1. Ti-site W in amorphous TiB2, averaged over sites: r2SCAN meta-GGA (remark: not checked against measurements; a learned potential made the glass; sites were chosen for an easy hop of the host's atom) energy barrier for hopping into an adjacent Ti vacancy 2.66 eV